According to HSE06, a (110) slab of Pd$_{4}$Ag (Immm, no. 71) (thickness t = 9.0 Å) has a work function Φ of 5.14 eV.
According to AK13, LiAgGa$_{2}$S$_{4}$ (I$\bar{4}$, no. 82) has a calculated E$_{g}$ of 3.22 eV.
According to LDA, a (100) slab of VAu (P2$_{1}$/m, no. 11) (thickness t = 8.2 Å) has a mean density of states in a window of roughly ±0.2 eV centred on E$_{F}$ of 0.759 states/eV per atom.
According to PBEsol+DMFT, a (100) slab of GdCo$_{2}$B$_{2}$C (I4/mmm, no. 139) (thickness t = 3.5 Å) (remark: 4f levels left out) has a calculated E$_{g}$ of 0.00 eV.